Computed values

crystal	symmetry	system	method	remark	result	measured
InBiSe2	R3m	+1% uniaxial strain along [1-100]	HSE	-	calculated smallest direct gap 0.609 eV; hole mass (harmonic mean over directions) 0.250 m_e	-
Al2Se3	Pna21	+0.8% uniaxial strain along [100]	TPSSh	-	calculated smallest direct gap 1.828 eV	unstrained Al2Se3 (wurtzite, P63mc): band gap 3.1 eV (298 K)
HfZrTiSe6	Cm	+1% uniaxial strain along [100]	r2SCAN+D3(BJ)	-	calculated smallest direct gap 0.400 eV	-
TlC4O2F2	P-1	-1.5% uniaxial strain along [010]	B3PW91	-	calculated smallest direct gap 4.391 eV	-
Rb2TeBr2Cl2I2	C2/m	-	GGA-PBEsol	-	calculated smallest direct gap 2.107 eV	-
Li3AcAs2	P-3m1	-	HSE	-	calculated smallest direct gap 1.482 eV; hole mass (harmonic mean over directions) 0.354 m_e	-
Mg3Nb6O11	P-3m1	+1.5% biaxial strain in the (10-10) plane, other dimensions held	evGW@r2SCAN	-	calculated smallest direct gap 1.888 eV	-
YbLa2O4I	P4/mmm	+3% biaxial strain in the (001) plane, other dimensions held	GGA-PBEsol	4f levels left out	calculated smallest direct gap 2.772 eV	-
CH4N2Te	P2_12_12	-	HSE12s+SOC	-	calculated smallest direct gap 2.738 eV	-
PdSnTeSe3	P2_1	-	LDA	doubtful: the gap is so narrow that the bands may be crossed or inverted	calculated smallest direct gap 0.424 eV	-
cesium tribromocuprate(II) (CsCuBr3)	I4/mmm	+2.4% uniaxial strain along [001], other dimensions held	HSE	-	calculated smallest direct gap 0.766 eV; energy relative to the unstrained cell 1.239 meV/atom; uniaxial stress, positive in tension 0.432 GPa	-
SiCP2	Pmn2_1	-	HSE06+D3(BJ)	doubtful	calculated smallest direct gap 0.398 eV	-
Li2BeSiTe4	P1	+3% biaxial strain in the (001) plane	HSE	-	calculated smallest direct gap 1.374 eV	-
elemental sulfur (S)	P3_221	-	RS-DDH	-	calculated smallest direct gap 3.942 eV	-
Cs2InBiBr6	Fm-3m	+2% biaxial strain in the (001) plane, other dimensions held	B3LYP	-	calculated smallest direct gap 2.080 eV	-
PbZn4Se2Te3	I-4m2	-	HSE	-	calculated smallest direct gap 1.922 eV	-